Simulation summary

formula; symmetry; system; theory; result; experiment
rhombohedral K₄P₂Zn; R3̄m, no. 166; -; r²SCAN; compression modulus 19 GPa; -
orthorhombic CrFeMgO₄; Imma, no. 74; (001) slab; r2SCAN+U; surface energy γ 1.4 J/m^2; -
tetragonal BCa₃N₃; P4/mmm, no. 123; -; HSE; computed bandgap energy 1.3 eV; -
Y3Cu9Al2; Immm; (100) surface; r²SCAN; surface energy γ 1.5 J/m^2; -
ramsdellite MnO₂; Pnma, no. 62; -; PBEsol+DMFT at 600 K; "magnetic-ion PDOS normalized to the total DOS at the poorer DMFT gap edge (0 when the gap is absent or determined by a wide band) 63 %; DMFT lasting moment m averaged over the Mn sites 2.92 μB"; -
monoclinic Fe₃Ni₈; C2/m, no. 12; -; r²SCAN; compression modulus 208 GPa; -
hexagonal BiTl₃; P6₃/mmc, no. 194; -; r2SCAN+rVV10; "calculated density 11.12 g/cc; formation energy ΔEcp relative to the most competing phases -8 meV per atom; atomisation energy per atom 2.42 eV per atom; DOS at EF 0.31 per eV per atom"; -
orthorhombic Ir₂Si; Pnma, no. 62; -; r²SCAN; "calculated density 16.98 g/cc; formation energy ΔEcp relative to the most competing phases 75 meV per atom; atomisation energy per atom 6.80 eV per atom; DOS at EF 0.45 per eV per atom"; density = 17.066 g/cm³ (X-ray)
orthorhombic Co₂Si₃; Pcca, no. 54; -; r²SCAN; E_form -0.2 eV per atom; -
tetragonal PPdRh; P4/nmm, no. 129; -; r²SCAN; magnetic moment per atom 0.0 Bohr magnetons per atom; -
tetragonal Mg₆MnO₈Zn; P4/mmm, no. 123; -; r2SCAN+U; compression modulus 167 GPa; -
orthorhombic S₃SnSr; Pnma, no. 62; -; HSE06+D3; E_form -1.4 eV per atom; -
orthorhombic CoGeLu; Pnma, no. 62; -; r²SCAN; volume 17 Å³/atom; -
calcite-type CO₃Sr; -; -; r²SCAN; "calculated density 3.40 g/cc; formation energy ΔEcp relative to the most competing phases 53 meV per atom; atomisation energy per atom 6.00 eV per atom"; CO3Sr (strontianite, Pnma): density = 3.7 g/cm³
hexagonal CrN₂; P6₃/mmc, no. 194; -; r²SCAN; magnetic moment per atom 0.0 Bohr magnetons per atom; -
monoclinic AlITe; P2₁/c, no. 14; (211̄) slab; r²SCAN; surface energy γ 0.1 J/m^2; -
tetragonal As₂Cd; I4₁22, no. 98; -; r²SCAN; "calculated density 5.71 g/cc; atomisation energy per atom 2.42 eV per atom"; density = 5.8 g/cm³ (tetragonal)
monoclinic Al₂InSb₃; Cc, no. 9; -; the RPA on the bulk modulus (on r2SCAN's orbitals); bulk modulus K calculated within the RPA 55.9 GPa; -
Cs2NaYCl6; Fm-3m; -; r2SCAN+rVV10; magnetic moment per atom 0.0 Bohr magnetons per atom; -
Mg2Si5N8; Pmn21; -; HSE; computed bandgap energy 5.0 eV; -
tetragonal Co₂FeMn; P4/mmm, no. 123; (110) slab; r²SCAN; surface energy γ 2.5 J/m^2; -
trigonal Al₆GeW; P312, no. 149; -; the RPA on formation and cohesion (on r2SCAN's orbitals); "E_f (RPA) -0.017 eV per atom; E_coh (RPA) 3.97 eV per atom"; -
orthorhombic MnSiZr; Pnma, no. 62; -; PBEsol+DMFT at 600 K with a fixed double counting, paramagnetic; "DMFT gap in the paramagnetic phase 0.0 eV; largest equal-time local moment ⟨m_z²⟩^(1/2) from dynamical mean-field theory (DMFT) 2.89 μB; largest long-lived local moment along one axis in paramagnetic DMFT 2.34 μB"; -
tetragonal Bi₂BrLaO₄; P4/mmm, no. 123; -; r²SCAN; volume 19 Å³/atom; -